DFT results

Formula	Symmetry	Method	Result
C18H18ClFeN	P-1	r²SCAN+rVV10	effective mass of electrons at an angle of 15° to [101] 6.8 m0; effective mass of electrons at an angle of 2° to [10−1] 16 m0
Li2BiSbTe4	P2/m	r²SCAN+rVV10	electron effective mass along the b axis 0.17 m0; effective electron mass in the c direction 0.24 m0; electron effective mass perpendicular to the bc plane 0.48 m0
V2Na4O7	C2/m	r2SCAN meta-GGA	electron effective mass along the b axis 3.1 m0; conduction-band effective mass 9° off the bc-plane normal 6.5 m0; electron effective mass in a direction tilted 9 degrees from the c axis 22 m0
TiBe2Ca3Si2As6O20	P-3c1	r2SCAN meta-GGA	effective electron mass in the c direction 28 m0
InPt2Ti2Sb	I-42d	r2SCAN meta-GGA	electron eff. mass (ab plane) 0.89 m0; effective electron mass in the c direction 1.7 m0
Cs5AcO4	C2/m	r²SCAN+rVV10	electron effective mass along the b axis 0.42 m0; electron effective mass in a direction tilted 6 degrees from the c axis 0.43 m0; conduction-band effective mass 6° off the bc-plane normal 0.51 m0
Ti18Mn3BaO38	P-1	r²SCAN+U	conduction-band effective mass 15° off the bc-plane normal 10 m0; conduction-band effective mass at 15° to the b direction 15 m0; effective electron mass at 13° to the ab-plane normal 24 m0
calcium selenogallate	Fddd	r2SCAN meta-GGA	effective electron mass in the c direction 0.41 m0; electron effective mass along a 0.53 m0; electron effective mass along the b axis 1.7 m0
Cd5O6H2	P-3m1	r²SCAN+rVV10	electron eff. mass (ab plane) 0.18 m0; effective electron mass in the c direction 0.36 m0
HgBiCsCl6	P312	r²SCAN+rVV10	electron eff. mass (ab plane) 1.3 m0; effective electron mass in the c direction 1.3 m0
AlLiNa2As2	Ibam	r2SCAN meta-GGA	effective electron mass in the c direction 0.39 m0; electron effective mass along a 0.49 m0; electron effective mass along the b axis 0.70 m0
BaLi2AsP	I4mm	r2SCAN meta-GGA	electron eff. mass (ab plane) 0.91 m0; effective electron mass in the c direction 0.23 m0